First-principles data

Crystal & Symmetry & Functional & Na–I nearest-neighbor distance [angstrom] & In–I nearest-neighbor distance [angstrom] \\
\hline
NaIn5I6 & C2/m & r2SCAN+rVV10 & 3.20 & 3.36 \\